DFT results

## Ru migration along the Σ9 (221)[1-10] symmetrical tilt grain boundary in fcc Rh
RPBE results
remark: the same calculation in r2SCAN missed its lab check
sum of migration energy along [1-10] and any defect formation energy: 2.26 eV
sum of migration energy along [11-4] and any defect formation energy: 2.27 eV

## boundary diffusion of C in hcp Ru along the (11-22)[1-100] symmetric tilt boundary
PBEsol results
remark: the same calculation in r2SCAN missed its lab check
sum of migration energy along [1-100] and any defect formation energy: 2.06 eV
sum of migration energy along [11-2-3] and any defect formation energy: 1.81 eV
activation energy difference relative to bulk diffusion, along the easiest direction: 0.23 eV
minimum Q_gb plus segregation energy, relative to lattice diffusion: -0.75 eV

## migration of S atoms along the symmetric Σ7 [-111] tilt grain boundary on the (321) plane in fcc Ir
r2SCAN results
remark: this method missed its lab check
sum of migration energy along [-111] and any defect formation energy: 2.25 eV
sum of migration energy along [1-45] and any defect formation energy: 2.57 eV
activation energy difference relative to bulk diffusion, along the easiest direction: -0.46 eV
minimum Q_gb plus segregation energy, relative to lattice diffusion: -2.50 eV